Computed values

r²SCAN predicts that Zn$_2$HfO$_4$ in C2/m has a single-axis rms displacement u$_{rms}$ (Zn, 298 K) of 0.088 Å, a single-axis rms displacement u$_{rms}$ (Hf, 298 K) of 0.068 Å and a single-axis rms displacement u$_{rms}$ (O, 298 K) of 0.083 Å.

r²SCAN predicts that Ca$_5$TaN$_5$ in Pbcm has a single-axis rms displacement u$_{rms}$ (Ca, 298 K) of 0.082 Å, a single-axis rms displacement u$_{rms}$ (Ta, 298 K) of 0.061 Å and a single-axis rms displacement u$_{rms}$ (N, 298 K) of 0.088 Å.

r²SCAN+rVV10 predicts that C$_6$H$_{12}$N$_6$O$_{10}$Zn in P$\bar{1}$ has a single-axis rms displacement u$_{rms}$ (Zn, 298 K) of 0.128 Å, a single-axis rms displacement u$_{rms}$ (C, 298 K) of 0.122 Å, a single-axis rms displacement u$_{rms}$ (O, 298 K) of 0.160 Å, a single-axis rms displacement u$_{rms}$ (N, 298 K) of 0.132 Å and a single-axis rms displacement u$_{rms}$ (H, 298 K) of 0.196 Å.

r²SCAN gives alpha-NbO2 in I41/a a single-axis rms displacement u$_{rms}$ (Nb, 298 K) of 0.059 Å and a single-axis rms displacement u$_{rms}$ (O, 298 K) of 0.081 Å.

r²SCAN+rVV10 predicts that K3AsSe3 in P213 has a single-axis rms displacement u$_{rms}$ (K, 298 K) of 0.168 Å, a single-axis rms displacement u$_{rms}$ (As, 298 K) of 0.154 Å and a single-axis rms displacement u$_{rms}$ (Se, 298 K) of 0.156 Å.

r²SCAN+rVV10 predicts that Cs$_2$Hg$_3$Ge$_2$S$_8$ in P$\bar{1}$ has a single-axis rms displacement u$_{rms}$ (Cs, 298 K) of 0.181 Å, a single-axis rms displacement u$_{rms}$ (Hg, 298 K) of 0.168 Å, a single-axis rms displacement u$_{rms}$ (Ge, 298 K) of 0.129 Å and a single-axis rms displacement u$_{rms}$ (S, 298 K) of 0.149 Å.

r²SCAN+rVV10 gives Ge$_8$Te$_7$Se in R3m a single-axis rms displacement u$_{rms}$ (Ge, 298 K) of 0.118 Å, a single-axis rms displacement u$_{rms}$ (Te, 298 K) of 0.103 Å and a single-axis rms displacement u$_{rms}$ (Se, 298 K) of 0.116 Å.

r²SCAN+rVV10 gives AgIn$_4$AlTe$_8$ in P$\bar{4}$2m a single-axis rms displacement u$_{rms}$ (Ag, 298 K) of 0.181 Å, a single-axis rms displacement u$_{rms}$ (In, 298 K) of 0.131 Å, a single-axis rms displacement u$_{rms}$ (Al, 298 K) of 0.127 Å and a single-axis rms displacement u$_{rms}$ (Te, 298 K) of 0.130 Å.

r²SCAN+U predicts that Sr2MnSbO6 in I4/m has a single-axis rms displacement u$_{rms}$ (Sr, 298 K) of 0.081 Å, a single-axis rms displacement u$_{rms}$ (Mn, 298 K) of 0.061 Å, a single-axis rms displacement u$_{rms}$ (Sb, 298 K) of 0.052 Å and a single-axis rms displacement u$_{rms}$ (O, 298 K) of 0.089 Å.

r²SCAN predicts that CaB$_4$O$_6$F$_2$ in P$\bar{1}$ has a single-axis rms displacement u$_{rms}$ (Ca, 298 K) of 0.099 Å, a single-axis rms displacement u$_{rms}$ (B, 298 K) of 0.099 Å, a single-axis rms displacement u$_{rms}$ (O, 298 K) of 0.116 Å and a single-axis rms displacement u$_{rms}$ (F, 298 K) of 0.152 Å.

r²SCAN+rVV10 gives In$_2$BiAs in I$\bar{4}$2d a single-axis rms displacement u$_{rms}$ (In, 298 K) of 0.135 Å, a single-axis rms displacement u$_{rms}$ (Bi, 298 K) of 0.128 Å and a single-axis rms displacement u$_{rms}$ (As, 298 K) of 0.118 Å.

r²SCAN predicts that CoRu in Pmma has a single-axis rms displacement u$_{rms}$ (Co, 298 K) of 0.064 Å and a single-axis rms displacement u$_{rms}$ (Ru, 298 K) of 0.056 Å.

r²SCAN+U gives La2MnVO6 in P21/c a single-axis rms displacement u$_{rms}$ (La, 298 K) of 0.082 Å, a single-axis rms displacement u$_{rms}$ (Mn, 298 K) of 0.073 Å, a single-axis rms displacement u$_{rms}$ (V, 298 K) of 0.068 Å and a single-axis rms displacement u$_{rms}$ (O, 298 K) of 0.092 Å.

r²SCAN predicts that La$_3$Ni$_4$Ge$_4$ in Immm has a single-axis rms displacement u$_{rms}$ (La, 298 K) of 0.089 Å, a single-axis rms displacement u$_{rms}$ (Ni, 298 K) of 0.110 Å and a single-axis rms displacement u$_{rms}$ (Ge, 298 K) of 0.091 Å.

r²SCAN predicts that ZnBeSe$_2$ in P3m1 has a single-axis rms displacement u$_{rms}$ (Zn, 298 K) of 0.102 Å, a single-axis rms displacement u$_{rms}$ (Be, 298 K) of 0.101 Å and a single-axis rms displacement u$_{rms}$ (Se, 298 K) of 0.086 Å.

r²SCAN predicts that BaCuO$_2$(O$_2$) in P$\bar{1}$ has a single-axis rms displacement u$_{rms}$ (Ba, 298 K) of 0.104 Å, a single-axis rms displacement u$_{rms}$ (Cu, 298 K) of 0.101 Å and a single-axis rms displacement u$_{rms}$ (O, 298 K) of 0.125 Å.

r²SCAN+rVV10 gives Ca$_2$As in I4/mmm a single-axis rms displacement u$_{rms}$ (Ca, 298 K) of 0.112 Å and a single-axis rms displacement u$_{rms}$ (As, 298 K) of 0.096 Å.

r²SCAN+rVV10 predicts that BaSrTe$_4$ in P4/nbm has a single-axis rms displacement u$_{rms}$ (Ba, 298 K) of 0.118 Å, a single-axis rms displacement u$_{rms}$ (Sr, 298 K) of 0.119 Å and a single-axis rms displacement u$_{rms}$ (Te, 298 K) of 0.123 Å.

r²SCAN+rVV10 predicts that CsTmSiS4 in P212121 has a single-axis rms displacement u$_{rms}$ (Cs, 298 K) of 0.163 Å, a single-axis rms displacement u$_{rms}$ (Tm, 298 K) of 0.102 Å, a single-axis rms displacement u$_{rms}$ (Si, 298 K) of 0.099 Å and a single-axis rms displacement u$_{rms}$ (S, 298 K) of 0.110 Å.

r²SCAN predicts that β-lithium orthoarsenate has a single-axis rms displacement u$_{rms}$ (Li, 298 K) of 0.105 Å, a single-axis rms displacement u$_{rms}$ (As, 298 K) of 0.071 Å and a single-axis rms displacement u$_{rms}$ (O, 298 K) of 0.088 Å.

r²SCAN+rVV10 gives InGa$_3$As$_4$ in P$\bar{4}$3m a single-axis rms displacement u$_{rms}$ (In, 298 K) of 0.099 Å, a single-axis rms displacement u$_{rms}$ (Ga, 298 K) of 0.096 Å and a single-axis rms displacement u$_{rms}$ (As, 298 K) of 0.089 Å.

r²SCAN+U predicts that SrCoP$_2$O$_7$ in P2$_1$/c has a single-axis rms displacement u$_{rms}$ (Sr, 298 K) of 0.089 Å, a single-axis rms displacement u$_{rms}$ (Co, 298 K) of 0.084 Å, a single-axis rms displacement u$_{rms}$ (P, 298 K) of 0.072 Å and a single-axis rms displacement u$_{rms}$ (O, 298 K) of 0.096 Å.

r²SCAN+U gives CoAuO$_2$ in R$\bar{3}$m a single-axis rms displacement u$_{rms}$ (Co, 298 K) of 0.052 Å, a single-axis rms displacement u$_{rms}$ (Au, 298 K) of 0.064 Å and a single-axis rms displacement u$_{rms}$ (O, 298 K) of 0.063 Å.

r²SCAN predicts that NbNiIn in F$\bar{4}$3m has a single-axis rms displacement u$_{rms}$ (Nb, 298 K) of 0.063 Å, a single-axis rms displacement u$_{rms}$ (Ni, 298 K) of 0.067 Å and a single-axis rms displacement u$_{rms}$ (In, 298 K) of 0.068 Å.

r²SCAN+U predicts that BaCaCo2F8 in P-1 has a single-axis rms displacement u$_{rms}$ (Ba, 298 K) of 0.112 Å, a single-axis rms displacement u$_{rms}$ (Ca, 298 K) of 0.095 Å, a single-axis rms displacement u$_{rms}$ (Co, 298 K) of 0.101 Å and a single-axis rms displacement u$_{rms}$ (F, 298 K) of 0.126 Å.

r²SCAN gives Ba$_3$Mo$_2$O$_9$ in R$\bar{3}$c a single-axis rms displacement u$_{rms}$ (Ba, 298 K) of 0.108 Å, a single-axis rms displacement u$_{rms}$ (Mo, 298 K) of 0.100 Å and a single-axis rms displacement u$_{rms}$ (O, 298 K) of 0.115 Å.

r²SCAN gives NiZr$_2$S$_4$ in Cm a single-axis rms displacement u$_{rms}$ (Ni, 298 K) of 0.085 Å, a single-axis rms displacement u$_{rms}$ (Zr, 298 K) of 0.077 Å and a single-axis rms displacement u$_{rms}$ (S, 298 K) of 0.078 Å.

r²SCAN+U gives SrMn$_3$(P$_2$O$_7$)$_2$ in P2$_1$/c a single-axis rms displacement u$_{rms}$ (Sr, 298 K) of 0.094 Å, a single-axis rms displacement u$_{rms}$ (Mn, 298 K) of 0.084 Å, a single-axis rms displacement u$_{rms}$ (P, 298 K) of 0.072 Å and a single-axis rms displacement u$_{rms}$ (O, 298 K) of 0.095 Å.

r²SCAN predicts that Sm3NiAlS7 in P63 has a single-axis rms displacement u$_{rms}$ (Sm, 298 K) of 0.090 Å, a single-axis rms displacement u$_{rms}$ (Ni, 298 K) of 0.093 Å, a single-axis rms displacement u$_{rms}$ (Al, 298 K) of 0.088 Å and a single-axis rms displacement u$_{rms}$ (S, 298 K) of 0.090 Å.

r²SCAN gives Heusler LuPd$_2$Sn a single-axis rms displacement u$_{rms}$ (Lu, 298 K) of 0.095 Å, a single-axis rms displacement u$_{rms}$ (Pd, 298 K) of 0.133 Å and a single-axis rms displacement u$_{rms}$ (Sn, 298 K) of 0.090 Å.

r²SCAN gives CaPt$_5$ in P6/mmm a single-axis rms displacement u$_{rms}$ (Ca, 298 K) of 0.130 Å and a single-axis rms displacement u$_{rms}$ (Pt, 298 K) of 0.077 Å.

r²SCAN+rVV10 gives NaOH·H$_2$O in Pbca a single-axis rms displacement u$_{rms}$ (Na, 298 K) of 0.136 Å, a single-axis rms displacement u$_{rms}$ (O, 298 K) of 0.141 Å and a single-axis rms displacement u$_{rms}$ (H, 298 K) of 0.173 Å.